{"compound": "Mg3NbN3F", "space_group": "Pmmm", "method": "DFT-r2SCAN", "ΔEf [eV atom⁻¹]": -1.57}
{"compound": "Y₂MnO₅", "space_group": "C2/m, No. 12", "system": "(112) facet", "method": "DFT-PBEsol", "γ_surf [J/m2]": 1.20}
{"compound": "Al₂Zr₂GeO₆(BO₃)₂", "space_group": "C2, No. 5", "system": "(100) facet", "method": "DFT-r2SCAN", "valence band maximum below the vacuum level [eV]": 7.58}
{"compound": "Cr₃(P₂O₇)₂", "space_group": "P1̄, No. 2", "method": "r2SCAN+U", "shear elastic modulus [GPa]": 63, "Young's modulus E [GPa]": 154}
{"compound": "As2Se3", "space_group": "C2/m", "system": "(401) surface", "method": "r2SCAN+rVV10", "γ_surf [J/m2]": 0.22}
{"compound": "yttrium nitride", "space_group": "P6₃/mmc, No. 194", "system": "temperature: 300, mass of: N, mass: 28.0", "method": "Boltzmann equation in the hybrid HSE06, with N's mass set to 28", "proportion of lattice thermal conductivity due to interband phonon tunnelling at 300 K (Boltzmann transport, HSE06, modified mass for one element) [%]": 0.37, "relative contribution of four-phonon processes to the scattering of heat-carrying modes at 300 K, from the HSE06 Boltzmann transport equation with the atomic mass of one element modified [%]": 5.9, "Λ50% of κL accumulation (300 K, BTE, HSE06, one element's mass changed) [nm]": 84.4, "a-axis lattice thermal conductivity at 300 K (BTE, HSE06, atomic mass of one element modified) [W/mK]": 27.08, "κph,b (300 K, HSE06 BTE, modified mass for one atomic species) [W/mK]": 27.08, "c-axis κL at 300 K (HSE06, phonon BTE, one element's mass modified) [W/mK]": 61.10}
{"compound": "Hf₂TaCo₂₀B₆", "space_group": "Fm3̄m, No. 225", "method": "DFT-r2SCAN", "crystallographic density Dx [g/cc]": 9.98, "signed distance to the hull of all other phases (positive above) [meV/atom]": 60, "cohesive energy (E_coh) [eV atom⁻¹]": 5.50, "N(EF) [per eV per atom]": 0.64}
{"compound": "AlB2-type yttrium diboride", "system": "(101̄1) facet", "method": "DFT-r2SCAN", "γ_surf [J/m2]": 1.80}
{"compound": "K3SrHf2W2O12", "space_group": "P-4m2", "method": "G₀W₀@r2SCAN", "G0W0 band narrowing at the Fermi level (r2SCAN starting point) [%]": 6, "width of the occupied bands in r²SCAN-based single-shot GW [eV]": 0.33, "Fermi-level renormalisation factor Z from single-shot GW on r²SCAN": 0.59}
{"compound": "Cu₂GaO₄", "space_group": "R3̄m, No. 166", "system": "(0001) facet", "method": "DFT-r2SCAN", "electron work function [eV]": 6.06}
{"compound": "TaVIr₂Ge₂", "space_group": "I4̄2d, No. 122", "method": "DFT-r2SCAN", "shear elastic modulus [GPa]": 80, "Young's modulus E [GPa]": 213}
{"compound": "Pb₄Sn₂NbAsO₁₃", "space_group": "C2, No. 5", "method": "r2SCANh", "ΔEf [eV atom⁻¹]": -1.75}